First-principles data

When the gas-phase abstraction Ru(MeCp)2 + O → Ru(cyclo[C(CH2)CHCHCHCH])(MeCp) + OH is calculated with transition-state theory with Eckart tunneling on PBE0-D3(BJ)//ωB97X-D3(BJ) (remark: not checked against measurements; a lower saddle may exist), the log10 of the high-pressure-limit rate constant (cm³ molecule⁻¹ s⁻¹) at 100 °C is -10.3, the log10 of the high-pressure-limit rate constant (cm³ molecule⁻¹ s⁻¹) at 200 °C is -10.6, the log10 of the high-pressure-limit rate constant (cm³ molecule⁻¹ s⁻¹) at 300 °C is -10.8 and the log10 of the high-pressure-limit rate constant (cm³ molecule⁻¹ s⁻¹) at 400 °C is -10.9.
We ran transition-state theory with Eckart tunneling on PBE0-D3(BJ)//ωB97X-D3(BJ) on the oxidative addition Mo(CH₂CHCHCH₂)₂(g) + CH₃CH₂I(g) → Mo(CH₂CHCHCH₂)₂(C₂H₅)I(g) (remark: the same calculation in ωB97M-V missed its lab check on rates; needs a change of spin, so may be far slower; may be far slower at low pressure; backside and radical paths weren't searched) and found that its log10 of the high-pressure-limit rate constant (cm³ molecule⁻¹ s⁻¹) for the singlet pathway at 100 °C is -18.6, its log10 of the high-pressure-limit rate constant (cm³ molecule⁻¹ s⁻¹) for the singlet pathway at 200 °C is -18.1, its log10 of the high-pressure-limit rate constant (cm³ molecule⁻¹ s⁻¹) for the singlet pathway at 300 °C is -17.8 and its log10 of the high-pressure-limit rate constant (cm³ molecule⁻¹ s⁻¹) for the singlet pathway at 400 °C is -17.6.
When Ta(CH₃)₃Cl₂ + HCOOH → Ta(HCOO)(CH₃)₂Cl₂ + CH₄ (gas-phase protonolysis) is calculated with transition-state theory with Eckart tunneling on r2SCAN-D4//ωB97X-D3(BJ) (remark: the same calculation in ωB97M-V missed its lab check on rates), the log10 of the high-pressure-limit rate constant (cm³ molecule⁻¹ s⁻¹) at 100 °C is -16.0, the log10 of the high-pressure-limit rate constant (cm³ molecule⁻¹ s⁻¹) at 200 °C is -15.9, the log10 of the high-pressure-limit rate constant (cm³ molecule⁻¹ s⁻¹) at 300 °C is -15.7 and the log10 of the high-pressure-limit rate constant (cm³ molecule⁻¹ s⁻¹) at 400 °C is -15.6.
When the gas-phase protolysis Al(C2H5)(NH2)2 + NH3 → Al(NH2)3 + C2H6 is calculated with transition-state theory with Eckart tunneling on CCSD(T)//ωB97X-D3(BJ) (remark: the same calculation in ωB97M-V missed its lab check on rates), the log10 of the high-pressure-limit rate constant (cm³ molecule⁻¹ s⁻¹) at 100 °C is -19.7, the log10 of the high-pressure-limit rate constant (cm³ molecule⁻¹ s⁻¹) at 200 °C is -18.4, the log10 of the high-pressure-limit rate constant (cm³ molecule⁻¹ s⁻¹) at 300 °C is -17.5 and the log10 of the high-pressure-limit rate constant (cm³ molecule⁻¹ s⁻¹) at 400 °C is -16.8.
We ran transition-state theory with Eckart tunneling on PW6B95-D3(BJ)//ωB97X-D3(BJ) on the gas-phase ligand transfer V(N(CH₃)₂)4 + AlH₃ -> VH(N(CH₃)₂)3 + AlH₂(N(CH₃)₂) (remark: not checked against measurements; overstated, as the saddle lies below the reactants; the pair may be trapped as a complex) and found that its log10 of the high-pressure-limit rate constant (cm³ molecule⁻¹ s⁻¹) at 100 °C is -10.5, its log10 of the high-pressure-limit rate constant (cm³ molecule⁻¹ s⁻¹) at 200 °C is -10.9, its log10 of the high-pressure-limit rate constant (cm³ molecule⁻¹ s⁻¹) at 300 °C is -11.2 and its log10 of the high-pressure-limit rate constant (cm³ molecule⁻¹ s⁻¹) at 400 °C is -11.3.
We ran transition-state theory with Eckart tunneling on r2SCAN-D4//ωB97X-D3(BJ) on the gas-phase protolysis HfH(CH3O)3 + H2 → HfH2(CH3O)2 + CH3OH (remark: the same calculation in ωB97M-V missed its lab check on rates) and found that its log10 of the high-pressure-limit rate constant (cm³ molecule⁻¹ s⁻¹) at 100 °C is -32.3, its log10 of the high-pressure-limit rate constant (cm³ molecule⁻¹ s⁻¹) at 200 °C is -26.8, its log10 of the high-pressure-limit rate constant (cm³ molecule⁻¹ s⁻¹) at 300 °C is -23.5 and its log10 of the high-pressure-limit rate constant (cm³ molecule⁻¹ s⁻¹) at 400 °C is -21.6.
We ran transition-state theory with Eckart tunneling on PW6B95-D3(BJ)//ωB97X-D3(BJ) on the gas-phase ligand exchange Pt(CH2CHCH2)2 + GeH4 → PtH(CH2CHCH2) + GeH3CH2CHCH2 (remark: not checked against measurements) and found that its log10 of the high-pressure-limit rate constant (cm³ molecule⁻¹ s⁻¹) at 100 °C is -25.3, its log10 of the high-pressure-limit rate constant (cm³ molecule⁻¹ s⁻¹) at 200 °C is -22.8, its log10 of the high-pressure-limit rate constant (cm³ molecule⁻¹ s⁻¹) at 300 °C is -21.1 and its log10 of the high-pressure-limit rate constant (cm³ molecule⁻¹ s⁻¹) at 400 °C is -19.9.
When the gas-phase ligand exchange ZrH2Cl2 + SiH4 → ZrH3Cl + SiH3Cl is calculated with transition-state theory with Eckart tunneling on ωB97M-V//ωB97X-D3(BJ) (remark: not checked against measurements), the log10 of the high-pressure-limit rate constant (cm³ molecule⁻¹ s⁻¹) at 100 °C is -28.4, the log10 of the high-pressure-limit rate constant (cm³ molecule⁻¹ s⁻¹) at 200 °C is -25.2, the log10 of the high-pressure-limit rate constant (cm³ molecule⁻¹ s⁻¹) at 300 °C is -23.2 and the log10 of the high-pressure-limit rate constant (cm³ molecule⁻¹ s⁻¹) at 400 °C is -21.7.
We ran transition-state theory with Eckart tunneling on PW6B95-D3(BJ)//ωB97X-D3(BJ) on Ta(OH)₂Br₃ + H₂O → Ta(OH)₃Br₂ + HBr (gas-phase protonolysis) (remark: the same calculation in ωB97M-V missed its lab check on rates; a lower saddle may exist) and found that its log10 of the high-pressure-limit rate constant (cm³ molecule⁻¹ s⁻¹) at 100 °C is -14.7, its log10 of the high-pressure-limit rate constant (cm³ molecule⁻¹ s⁻¹) at 200 °C is -14.6, its log10 of the high-pressure-limit rate constant (cm³ molecule⁻¹ s⁻¹) at 300 °C is -14.5 and its log10 of the high-pressure-limit rate constant (cm³ molecule⁻¹ s⁻¹) at 400 °C is -14.5.
We ran transition-state theory with Eckart tunneling on PW6B95-D3(BJ)//ωB97X-D3(BJ) on the gas-phase ligand exchange Mo((CH3)3CN)2(N(CH3)2)2 + BH3 → MoH((CH3)3CN)2(N(CH3)2) + BH2N(CH3)2 (remark: not checked against measurements; in ωB97M-V at 300 °C it's limited by collisions, so only an upper bound; overstated, as the saddle lies below the reactants) and found that its log10 of the high-pressure-limit rate constant (cm³ molecule⁻¹ s⁻¹) at 100 °C is -9.2, its log10 of the high-pressure-limit rate constant (cm³ molecule⁻¹ s⁻¹) at 200 °C is -9.2, its log10 of the high-pressure-limit rate constant (cm³ molecule⁻¹ s⁻¹) at 300 °C is -9.1 and its log10 of the high-pressure-limit rate constant (cm³ molecule⁻¹ s⁻¹) at 400 °C is -9.1.
We ran transition-state theory with Eckart tunneling on CCSD(T)//ωB97X-D3(BJ) on Ta(NH₂)Br₄ + NH₃ → Ta(NH₂)₂Br₃ + HBr (gas-phase protonolysis) (remark: the same calculation in ωB97M-V missed its lab check on rates; its basis overbinds saddles with such heavy atoms, so the barrier is probably too low) and found that its log10 of the high-pressure-limit rate constant (cm³ molecule⁻¹ s⁻¹) at 100 °C is -18.6, its log10 of the high-pressure-limit rate constant (cm³ molecule⁻¹ s⁻¹) at 200 °C is -17.6, its log10 of the high-pressure-limit rate constant (cm³ molecule⁻¹ s⁻¹) at 300 °C is -16.9 and its log10 of the high-pressure-limit rate constant (cm³ molecule⁻¹ s⁻¹) at 400 °C is -16.4.
When the gas-phase reaction CH3CH2SH + SiCl(OSiH3)3 → HCl + Si(OSiH3)3(SCH2CH3) (second reactant: a molecular model of a chloride; surface modeled: silica) is calculated with transition-state theory with Eckart tunneling on ωB97M-V//ωB97X-D3(BJ) (remark: not checked against measurements), the log10 of the high-pressure-limit rate constant (cm³ molecule⁻¹ s⁻¹) at 100 °C is -32.0, the log10 of the high-pressure-limit rate constant (cm³ molecule⁻¹ s⁻¹) at 200 °C is -28.8, the log10 of the high-pressure-limit rate constant (cm³ molecule⁻¹ s⁻¹) at 300 °C is -26.6 and the log10 of the high-pressure-limit rate constant (cm³ molecule⁻¹ s⁻¹) at 400 °C is -25.0.
When WO(OH)F₃ + H₂O → WO(OH)₂F₂ + HF (gas-phase protonolysis) is calculated with transition-state theory with Eckart tunneling on r2SCAN-D4//ωB97X-D3(BJ) (remark: the same calculation in ωB97M-V missed its lab check on rates), the log10 of the high-pressure-limit rate constant (cm³ molecule⁻¹ s⁻¹) at 100 °C is -14.5, the log10 of the high-pressure-limit rate constant (cm³ molecule⁻¹ s⁻¹) at 200 °C is -14.4, the log10 of the high-pressure-limit rate constant (cm³ molecule⁻¹ s⁻¹) at 300 °C is -14.4 and the log10 of the high-pressure-limit rate constant (cm³ molecule⁻¹ s⁻¹) at 400 °C is -14.4.
When BI(CH₃)₂ + HI → BI₂CH₃ + CH₄ (gas-phase protonolysis) is calculated with transition-state theory with Eckart tunneling on ωB97M-V//ωB97X-D3(BJ) (remark: this method missed its lab check on rates), the log10 of the high-pressure-limit rate constant (cm³ molecule⁻¹ s⁻¹) at 100 °C is -28.2, the log10 of the high-pressure-limit rate constant (cm³ molecule⁻¹ s⁻¹) at 200 °C is -25.2, the log10 of the high-pressure-limit rate constant (cm³ molecule⁻¹ s⁻¹) at 300 °C is -23.2 and the log10 of the high-pressure-limit rate constant (cm³ molecule⁻¹ s⁻¹) at 400 °C is -21.7.
When the gas-phase abstraction Rh(EtCp)(chd) + CH3 → Rh(cyclo[C(CH2CH2)CHCHCHCH])(chd) + CH4 (chd: 1,3-cyclohexadiene) is calculated with transition-state theory with Eckart tunneling on ωB97M-V//ωB97X-D3(BJ) (remark: not checked against measurements), the log10 of the high-pressure-limit rate constant (cm³ molecule⁻¹ s⁻¹) at 100 °C is -20.3, the log10 of the high-pressure-limit rate constant (cm³ molecule⁻¹ s⁻¹) at 200 °C is -19.1, the log10 of the high-pressure-limit rate constant (cm³ molecule⁻¹ s⁻¹) at 300 °C is -18.2 and the log10 of the high-pressure-limit rate constant (cm³ molecule⁻¹ s⁻¹) at 400 °C is -17.5.
When the reaction of MoOF₄ with SiHCl₃ to form MoO(SiCl₃)F₃ and HF in the gas phase is calculated with transition-state theory with Eckart tunneling on ωB97M-V//ωB97X-D3(BJ) (ωB97X-V for some structures) (remark: not checked against measurements), the log10 of the high-pressure-limit rate constant (cm³ molecule⁻¹ s⁻¹) at 100 °C is -42.7, the log10 of the high-pressure-limit rate constant (cm³ molecule⁻¹ s⁻¹) at 200 °C is -36.8, the log10 of the high-pressure-limit rate constant (cm³ molecule⁻¹ s⁻¹) at 300 °C is -32.9 and the log10 of the high-pressure-limit rate constant (cm³ molecule⁻¹ s⁻¹) at 400 °C is -30.2.
We ran transition-state theory with Eckart tunneling on r2SCAN-D4//ωB97X-D3(BJ) on the gas-phase protolysis SnHCl3 + H2 → SnH2Cl2 + HCl (remark: the same calculation in ωB97M-V missed its lab check on rates) and found that its log10 of the high-pressure-limit rate constant (cm³ molecule⁻¹ s⁻¹) at 100 °C is -34.8, its log10 of the high-pressure-limit rate constant (cm³ molecule⁻¹ s⁻¹) at 200 °C is -29.9, its log10 of the high-pressure-limit rate constant (cm³ molecule⁻¹ s⁻¹) at 300 °C is -26.6 and its log10 of the high-pressure-limit rate constant (cm³ molecule⁻¹ s⁻¹) at 400 °C is -24.3.